Simulation summary

Formula & Space group & Theory & Formation energy per atom [eV atom⁻¹] & experiment \\
\hline
Co$_2$Al$_2$Si & #116 & PBE & -0.41 & - \\
barium erbium niobate & I4/m, tetragonal & PBE & -3.12 & - \\
CsNa$_5$As$_2$ & #164 & r²SCAN+rVV10 & -0.48 & - \\
NaAlO$_2$ & #194 & r2SCAN & -2.77 & NaAlO2 (Pna21): formation enthalpy -1137.3 kJ/mol (298 K) \\
Ba$_3$La$_2$Ge$_3$ & #193 & r2SCAN & -0.64 & - \\
KNiCrF$_6$ & #10 & r²SCAN+U+rVV10 & -2.81 & - \\
KAlO$_2$ & #33 & PBE & -2.54 & KAlO2 (Pbca): formation enthalpy -1141 kJ/mol (298 K) \\
CoSiN$_2$ & #33 & r2SCAN & -0.71 & - \\
Ti$_2$CrIr$_3$Ga$_3$ & #193 & PBE & -0.52 & - \\
Ac2NiCoO6 & Fm-3m & r²SCAN+U & -2.52 & - \\
α″-Fe$_8$N & - & r2SCAN & -0.06 & Fe8N (phase not stated): formation enthalpy -11.286 kJ/mol (298 K) \\
(N$_3$S$_4$)(Br$_3$) & #63 & r²SCAN+D4 & 0.30 & - \\
Li$_7$Fe$_2$O$_9$ & #1 & r²SCAN+U & -1.73 & - \\
In$_2$CrBr$_4$ & #64 & r²SCAN+rVV10 & -0.80 & - \\
Li3FeN2 & Pm & r2SCAN & -0.49 & - \\
VCl$_2$·2H$_2$O & #4 & r²SCAN+rVV10 & -1.31 & - \\
Li$_3$Mg$_2$Cr$_3$O$_8$ & #22 & PBEsol & -2.25 & - \\
MnCo4P & P4/nmm & r2SCAN & -0.18 & - \\
ZrB$_{12}$ & #225 & PBE & -0.22 & - \\
Fe$_3$Ir & #225 & r2SCAN & -0.16 & - \\
Hf$_3$TiNi$_2$ & #227 & r2SCAN & -0.29 & - \\
TlVO3 & Cm & r2SCAN & -2.06 & - \\
MnIrF6 & R-3 & r2SCAN & -2.18 & - \\
Cr$_3$V$_{16}$O$_{18}$F$_2$ & #2 & r²SCAN+U & -2.10 & - \\
Mn4P2Se & Pmmn & r2SCAN & -0.62 & - \\
RaGe$_3$ & #194 & r2SCAN & -0.32 & - \\
Li$_2$(H$_2$PO$_4$)$_2$·H$_2$O & #1 & r²SCAN+D4 & -1.79 & - \\
CsCrCl$_3$ & #9 & r²SCAN+U+rVV10 & -1.80 & - \\
LiBeSb & #216 & r2SCAN & -0.34 & - \\
MnPtO$_4$ & #109 & r²SCAN+U & -1.26 & - \\
LiCuThSe$_3$ & #63 & HSE06 & -1.34 & - \\
KFeCoAs2 & I-4m2 & r2SCAN & -0.37 & - \\